With DD-PBE0, we obtain for H interstitial in amorphous In-Zn-O (In:Zn = 2:1) (realization no. 3 of the 168-atom cell) (remark: a learned potential made the glass; not checked against measurements) a transition level below conduction band (+1/-1, between each charge's most stable site, counting only the hydride at -1) of -1.12 eV and a transition level below conduction band (+1/-1, between each charge's most stable site) of -0.55 eV.

With DFT-PBEsol, we obtain for V3CP in Cmcm (r2SCAN structure, axes a < c < b) a product ρλ of resistivity and mean free path (constant mean free path, along a) of 10.1 ×10⁻¹⁶ Ω m², a product ρλ of resistivity and mean free path (constant mean free path, along b) of 20.1 ×10⁻¹⁶ Ω m², a product ρλ of resistivity and mean free path (constant mean free path, along c) of 8.45 ×10⁻¹⁶ Ω m² and a product ρλ of resistivity and mean free path (constant mean free path, from the conductivity's mean over directions) of 11.2 ×10⁻¹⁶ Ω m².